Computed values

Sr3Pt4Ga7 (P-1), neutral Pt vacancy (5-fold site), 28-atom cell, from the pure elements by MS1 (remark: doubtful: it includes the strain energy of another functional's geometry) => formation energy 2.2 eV